Simulation summary

Formula & Case & Functional & Remark & Result \\
\hline
monoclinic HfO2 & hydrogen–vacancy defect pair (H_i–V_O), O site, CN = 3 (Hf), d_avg = 2.08 Å, M = 1 μB (q = 0), 0 μB (q = -1), metastable at q = -1 & HSE06 & one charge is never the lowest (negative U); one vibration describes it poorly; such values missed their lab check & Huang-Rhys parameter for charge state 0, from the relaxed geometry of charge state -1 37; accepting-mode phonon energy ħΩ for charge state 0, along the 0/-1 configuration coordinate 42 meV; Huang-Rhys parameter for charge state -1, from the relaxed geometry of charge state 0 20; accepting-mode phonon energy ħΩ for charge state -1, along the 0/-1 configuration coordinate 38 meV \\
amorphous SiO2 with 4.1 OH per nm² & etch step (*O)Si(OH)3 + H2O(g) + H2O(g) → *OH + H2O(g) + Si(OH)4(g) (H2O breaking the last Si-O back bond, with a second H2O as the proton's relay; once the site has reacted with 2 H2O), at the Si that starts bonded to O at 1.62, O at 1.63, O at 1.63 and O at 1.63 Å, whose 1.63 Å bond breaks, 1.45 nm² cell & transition-state theory on HSE06-D3(BJ)//r2SCAN+rVV10 & r2SCAN+rVV10 missed its lab check on barriers; one patch of a glass that a learned potential made; one site of one small amorphous model; the products lie above the transition state; the saddle may be that of another motion; the surface is metastable, as it has a lower form & log10 of the rate constant in s⁻¹ for passage from the adsorbed state through the TS at 25 °C -19.3; log10 of the rate constant in s⁻¹ for passage from the adsorbed state through the TS at 250 °C -6.2; log10 of the rate constant in s⁻¹ for passage from the adsorbed state through the TS at 600 °C 0.8 \\